Computed values

Within r²SCAN, Ru2Al3 intermetallic in #139 (Os2Al3-type phase, stretched in the [110] direction under uniaxial stress conditions) (remark: not checked against measurements; approximate; only a few wavevectors were tested) is found to have a true stress at the first instability (by a soft phonon) of 23.9 GPa and an engineering tensile strain at the first instability of 9.8 %.
Within r²SCAN, the cobalt silicide CoSi2 in #225 (CaF2-type, under uniaxial tensile stress along [211]) (remark: not checked against measurements; approximate; only a few wavevectors were tested) is found to have a true stress at the first instability (by a soft phonon) of 14.2 GPa and an engineering tensile strain at the first instability of 8.3 %.
CoAl intermetallic in #221 (one-dimensional strain normal to (110), laterally clamped) was studied in r²SCAN (remark: not checked against measurements; run without spin, though a magnetic state lies lower at the highest stress; approximate; only a few wavevectors were tested), where its true stress at the first instability (an elastic one) equals 34.7 GPa and its engineering tensile strain at the first instability equals 14.3 %.
MoP in P-6m2 (WC-type structure, in shear on (0001) along [2-1-10], other stresses relaxed) was studied in r²SCAN (remark: not checked against measurements; approximate; only a few wavevectors were tested), where its true stress at the first instability (an elastic one) equals 26.2 GPa and its engineering shear strain at the first instability equals 21.2 %.
CdTe in F-43m (in hydrostatic tension) was studied in r²SCAN (remark: not checked against measurements; approximate; only a few wavevectors were tested), where its true stress at the first instability (an elastic one) equals 6.10 GPa and its engineering mean linear strain at the first instability equals 11.4 %.
the platinum silicide Pt2Si in #139 (tensile axis ∥ [001], all other σ_ij = 0) was studied in r²SCAN (remark: not checked against measurements; approximate; only a few wavevectors were tested), where its true stress at the first instability (by a soft phonon) equals 23.5 GPa and its engineering tensile strain at the first instability equals 17.0 %.
Within r²SCAN, SiC in #216 (one-dimensional strain normal to (100), laterally clamped) (remark: not checked against measurements; approximate; only a few wavevectors were tested) is found to have a true stress at the first instability (by a soft phonon) of 93.5 GPa and an engineering tensile strain at the first instability of 32.1 %.
the ruthenium silicide RuSi in #221 (biaxial tension, ε_xx = ε_yy, σ_zz = 0, z ⊥ (100)) was studied in r²SCAN (remark: not checked against measurements; approximate; only a few wavevectors were tested), where its true stress at the first instability (by a soft phonon) equals 31.1 GPa and its engineering biaxial strain at the first instability equals 6.8 %.